{"formula": "SmIrPt", "sg": "Imma", "case": "using the LaIrPt cell parameters", "xc": "DFT-HSE06", "total magnetic moment per atom [μB per atom]": 1.77}
{"formula": "rock-salt cadmium oxide", "case": "under biaxial strain of -2.25% in the (110) plane, other dimensions fixed", "xc": "DFT-PBEsol", "density of states N(E) averaged over approximately EF ± 0.2 eV [states/eV per atom]": 0.179, "⟨vF⟩ [10⁵ m/s]": 2.338, "strain energy Es [meV atom⁻¹]": 13.97, "avg. in-plane stress (+ = tension) [GPa]": -8.154}
{"formula": "cubic Mn2RuSn", "sg": "F-43m", "xc": "PBEsol+SOC", "total magnetic moment per atom [μB per atom]": 1.80}
{"formula": "HfZr3GeSi", "sg": "C2", "xc": "rev-vdW-DF2", "ΔHf [eV/atom]": -0.75}